{"formula": "SbNiF6", "sg": "R-3", "case": "at 1.5 GPa", "xc": "SCAN", "net magnetic moment μ [μ_B/atom]": 0.1}
{"formula": "TaMn2Ga", "sg": "P4/mmm", "xc": "v2-sregTM", "net magnetic moment μ [μ_B/atom]": 0.6}
{"formula": "Au9MnNb2", "sg": "P4/mmm", "xc": "DFT-HSE06", "net magnetic moment μ [μ_B/atom]": 0.9}
{"formula": "MnMoCo6Ga4", "sg": "I4/mmm", "xc": "BEEF-vdW", "net magnetic moment μ [μ_B/atom]": 0.6}
{"formula": "AlNi2Mn", "sg": "P4/mmm", "xc": "WC", "net magnetic moment μ [μ_B/atom]": 1.1}
{"formula": "C15 PuNi2", "sg": "Fd-3m", "xc": "HISS", "net magnetic moment μ [μ_B/atom]": 1.7}
{"formula": "SnPtU", "sg": "P-62m", "xc": "AM05+SOC", "net magnetic moment μ [μ_B/atom]": 0.7}
{"formula": "CdPrKSe3", "sg": "Cmcm", "xc": "DFT-PBEsol", "net magnetic moment μ [μ_B/atom]": 0.3}